RPBE run on BH3 adsorbed on Ru(0001), with a quarter layer of O in hcp hollows (2×2), coverage 0.99 per nm², intact (remark: not checked against measurements; counts from the monomer, though the vapour can be largely dimers; at best metastable, as a reacted form is lower in r2SCAN+rVV10) finished: adsorption energy (negative if bound) = -1.62 eV
ωB97M-V//ωB97X-D3(BJ) run on gas-phase dissociation Si(NH2)(NMe2)3 → Si(NH2)(NMe2)2 + NMe2 (remark: not checked against measurements) finished: bond dissociation energy at 0 K = 4.31 eV
r2SCAN+rVV10 run on acetone adsorbed on bare Mo(110), undissociated, 0.89 molecules/nm² finished: shortest bond from adsorbate O to surface Mo = 2.14 Å, shortest bond from adsorbate C to surface Mo = 2.17 Å, largest change in C-O bond length on adsorption = 0.253 Å, largest change in C-H bond length on adsorption = 0.026 Å
RPBE//rev-vdW-DF2 run on the reaction Ni(CH2CHCH2)2* + H* → Ni(CH2CHCH2)* + CH3CHCH2* on Al/Ni-terminated NiAl(110) finished: activation barrier from the separately adsorbed reactants = 0.49 eV
transition-state theory on optB88-vdW//r2SCAN+rVV10 run on Cu2O(100) with 5.6 bridging OH per nm² (a model of copper's native oxide), MoCl5 adsorbed on a full inhibitor layer of acetic acid (bound by AcOH + OH* → C2H3O2* + H2O; 5.6 per nm²), less one molecule per cell,, 1.43 nm² cell (remark: not checked against measurements; with estimated vibrations) finished: Arrhenius activation energy of molecular desorption (400 °C) = 1.06 eV, log10 of the rate constant of molecular desorption in s⁻¹ (250 °C) = 7.5, log10 of the rate constant of molecular desorption in s⁻¹ (400 °C) = 9.8, log10 of the rate constant of molecular desorption in s⁻¹ (550 °C) = 11.2
HSE06 (partly with r2SCAN force constants) + T-matrix and Boltzmann transport run on monoclinic HfO2 (P21/c), interstitial H, charge -1, no free-carrier scattering, 1e20 defects/cm³, averaged over directions (remark: the same calculation in r2SCAN missed its lab check on dopants that give free carriers; the defect's scattering is probably a little low; the host's anharmonic force constants fit less well than usual) finished: lattice thermal conductivity at 200 K = 17.2 W/(m K), lattice thermal conductivity at 400 K = 8.59 W/(m K), lattice thermal conductivity at 600 K = 5.94 W/(m K)
DFT-PBEsol run on CoSi2 (cobalt silicide) (Fm-3m), Ir interstitial defect (Ir_i) (remark: not checked against measurements) finished: formation energy relative to that of Ir's most stable site (extreme Co-rich limit, where a native defect costs no energy) = 0.59 eV, formation energy relative to that of Ir's most stable site (extreme Si-rich limit, where a native defect costs no energy) = 1.44 eV, formation energy relative to that of Ir's most stable site (chemical potentials midway between their two extremes) = 1.02 eV
r2SCAN with HSE06 band edges + a polaron self-interaction correction run on zeta-Nb2O5, H-on-O substitution (H_O), Wyckoff 8f, CN = 2 (Nb), ⟨d⟩ = 1.94 Å, best-case growth for this defect, μ − μ(element) = -0.71 eV for H and -3.19 eV for O (remark: not checked against measurements) finished: formation energy with Fermi level at valence band top (charge 0) = 1.95 eV
r2SCAN+rVV10 run on HCl adsorbed on bare GaN(10-10), coverage 1.01 per nm², reacted: split into Cl (on Ga) and H (on N), 1 Cl-H bond opened finished: shortest bond from adsorbate Cl to surface Ga = 2.17 Å, shortest bond from adsorbate H to surface N = 1.02 Å
r2SCAN+rVV10 run on interstitial C at the coincidence interface of C54 TiSi2(001) with two sheets of graphene, one solute atom per 0.59 nm², matched at 1:4 surface cells, rotated by 0.1°, graphene strained by -2.8% and -3.4%, with a the shortest axis and c the longest (remark: not checked against measurements; an idealized interface, with no sites tried inside the graphene; may not be fully relaxed) finished: free-surface segregation energy from an interstitial site in bulk TiSi2 (negative if bound) (solute on the TiSi2 fracture surface) = -1.85 eV
ωB97M-V/SMD//B3LYP-D4 run on Si-Si bond cleavage in SiF3-Si(SiH3)3 (a cluster model of silicon) by OH⁻ in aqueous solution, 1 M etchant, 3 more waters treated explicitly, associative channel (remark: this method missed its lab check) finished: electronic energy of the fourth transition state relative to the separated reactants (H transfer) = -93.8 kJ/mol, electronic energy of the product complex relative to the separated reactants = -242.9 kJ/mol
DFT (r2SCAN) run on an extra Ag atom in amorphous WSi2, relaxed from the largest voids, mean over sites (remark: not checked against measurements; a learned potential made the glass) finished: solution energy (against bulk Ag) = 0.85 eV
r2SCAN+rVV10 run on La-Ta co-doped Pbcn HfO2 (12.5 cat.% La, 12.5 cat.% Ta), fully relaxed, single Hf24La4Ta4O64 SQS finished: effective coordination number of La = 6.6, mean bond length of La = 2.396 Å, effective coordination number of Hf = 5.9, mean bond length of Hf = 2.096 Å, effective coordination number of Ta = 5.8, mean bond length of Ta = 1.990 Å
PBE0-D3(BJ)//ωB97X-D3(BJ) run on the gas-phase dissociative electron attachment e⁻ + HfCpH3 → HfCpH2 + H⁻ (remark: not checked against measurements) finished: thermochemical threshold energy at 0 K = 2.64 eV
DFT (r2SCAN) run on rhombohedral YOF (R-3m), interstitial C finished: distance from the C atom to its nearest neighbour, O (charge +4) = 1.28 Å, distance from the C atom to its nearest neighbour, O (charge +2) = 1.34 Å, distance from the C atom to its nearest neighbour, O (charge +1) = 1.43 Å, distance from the C atom to its nearest neighbour, O (charge 0) = 1.52 Å
B2GP-PLYP-D3(BJ)//ωB97X-D3(BJ) run on gas-phase dissociative ionization e⁻ + SnCl4(OMe2) → SnCl4 + Me2O⁺ + 2 e⁻ (remark: not checked against measurements) finished: thermochemical threshold energy at 0 K = 10.24 eV
hybrid DFT (HSE06) run on Si2ON2 (Cmc21), S on O's site finished: distance from the S atom to its nearest neighbour, Si (charge +1) = 2.16 Å, displacement of the S atom from the lattice site (charge +1) = 0.81 Å, distance from the S atom to its nearest neighbour, Si (charge 0) = 2.09 Å, displacement of the S atom from the lattice site (charge 0) = 0.75 Å, distance from the S atom to its nearest neighbour, Si (charge -2) = 2.18 Å, displacement of the S atom from the lattice site (charge -2) = 1.67 Å
binary-encounter-Bethe (BEB) theory on Hartree-Fock orbitals with an ωB97M-V threshold run on gaseous SiH2(thf), name: dihydrido(tetrahydrofuran)silicon (remark: not checked against measurements) finished: electron-impact ionization rate coefficient (Maxwellian electrons, kT = 2 eV) = 1.2e-15 m³/s, electron-impact ionization rate coefficient (Maxwellian electrons, kT = 3 eV) = 6.2e-15 m³/s, electron-impact ionization rate coefficient (Maxwellian electrons, kT = 5 eV) = 2.9e-14 m³/s, electron-impact ionization rate coefficient (Maxwellian electrons, kT = 10 eV) = 1.2e-13 m³/s
r2SCAN on HSE06 geometries run on InGaZnO4 (indium gallium zinc oxide) (P2/m), Si–vacancy complex (Si_Ga–Vac_In), Ga and Zn ordered in rows, charge -1, spin 1/2, on the In site with 6 O at a mean 2.19 Å, about C1 symmetry, nucleus: In with 6 O at 2.14 to 2.24 Å, 5.06 Å from the atom with the most spin (remark: the isotropic part lacks core polarization) finished: isotropic ¹¹⁵In hyperfine coupling a = -6.33 MHz, axial ¹¹⁵In hyperfine coupling b (A∥ = a + 2b) = 0.27 MHz
HSE06 on r2SCAN geometries run on Si (Fd-3m), primary knock-on silicon atom, 4-fold coordinated by Si, 144 atoms in the cell, 0 K, knock-on direction ≈3° from [111] and 3° from an outward bond vector, Si atom 2.4 Å ahead and 0.1 Å off that line, one run with recoil energy 13.1 eV (remark: not checked against measurements) finished: potential energy over the perfect crystal's (at the trajectory's highest frame) = 11.10 eV
harmonic transition-state theory on RPBE//rev-vdW-DF2 run on bond scission of adsorbed SiI3OH that gives SiI3* and OH* on Si-terminated WSi2(112) with the tetragonal crystal structure (remark: a lower path, on which other bonds change too, may exist; only an estimate, as no saddle converged; further bonds break past the saddle; the reactant is unbound in this method, so this means little) finished: log10 of the forward rate constant in s⁻¹ (200 °C) = 7.4, log10 of the forward rate constant in s⁻¹ (300 °C) = 8.3, log10 of the forward rate constant in s⁻¹ (400 °C) = 8.9
r2SCAN-D4/SMD//B3LYP-D4 with no outer waters and a literature proton hydration energy run on acid–base equilibrium C4H5O4⁻ ⇌ H⁺ + C4H4O4²⁻ in aqueous medium, ligand, in any protonation state: succinate (remark: the same calculation in ωB97M-V/SMD missed its lab check; the method's mean absolute error on like measurements is 3.4 log units) finished: pKa at 25 °C = 9.4
r2SCAN on r2SCAN+rVV10 geometries run on Si28B6P4O75 glass (a borophosphosilicate with Si, B and P in the atomic proportions 14:3:2), reaction Si-O + H2 → Si-H + H-O of one molecule with one Si-O bond, search over bonds of this kind, lowest result (remark: barely checked against measurements; the glass is a bond-switching model; probably about 0.2 eV too low, to judge by coupled cluster on molecules; a higher saddle may lie on the way) finished: transition-state energy (relative to the free gas and the empty glass) = 1.76 eV
PBE0-D3(BJ)/SMD//B3LYP-D4 with no outer waters run on aqueous conversion of [Cu(NCS)(H2O)3] (distorted tetrahedral, singlet, ligand bound by 1 N) to [Cu(NCS)(H2O)] (linear, singlet, ligand bound by 1 N), balanced by liquid water; ligand, in any protonation state: thiocyanate (remark: not checked against measurements) finished: standard Gibbs energy change at 25 °C = -15.1 kJ/mol